Simulation summary

When scission of chemisorbed Rh(C2H5) into adsorbed Rh and adsorbed C2H5 on Al/Rh-terminated RhAl(110) is calculated with RPBE//rev-vdW-DF2, the activation barrier from the adsorbed reactant is 1.02 eV. We ran optB88-vdW//rev-vdW-DF2 on CpH(ads) on Ru(0001) (remark: the same calculation in rev-vdW-DF2 missed its lab check on binding energies) and found that its harmonic free energy of adsorption at 10 Pa (200 °C) is -0.89 eV, its harmonic free energy of adsorption at 10 Pa (300 °C) is -0.62 eV and its harmonic free energy of adsorption at 10 Pa (400 °C) is -0.34 eV. When the gas-phase reaction Bi(OtBu)3 + NH3 → Bi(NH2)(OtBu)2 + tBuOH is calculated with PBE0-D3(BJ), the magnitude of the transition state's imaginary frequency is 336 cm-1, the N-H distance in the transition state (breaking bond) is 1.419 Å, the Bi-O distance in the transition state (breaking bond) is 2.351 Å, the O-H distance in the transition state (forming bond) is 1.091 Å and the Bi-N distance in the transition state (forming bond) is 2.330 Å. We ran HSE06-D3(BJ)//r2SCAN+rVV10 on the etch step (*Ge)(*GeF)(*Si)SiF → the surface without it + SiF2(g) (SiF2 leaving, with its neighbour's F) on Si0.5Ge0.5(100)-(2×1), with one F on each dimer atom (at a site where one Si atom starts bonded to F at 1.59, Si at 2.36, Ge at 2.39, Ge at 2.47 Å, 1.22 nm² cell) (remark: r2SCAN+rVV10 missed its lab check on barriers; for the first to leave a perfect terrace; one random arrangement of the alloy; the products lie above the transition state; the saddle covers only part of the step; the saddle may be that of another motion) and found that its activation barrier (from an intermediate) is 2.93 eV.